Simulation summary

r²SCAN with independent particles and HSE06's gap, where absorption reaches 1 per μm gives Cu<sub>2</sub>GaAlSe<sub>2</sub>S<sub>2</sub> (C2, #5) a photon energy at which absorption reaches 1 per μm of 2.27 eV.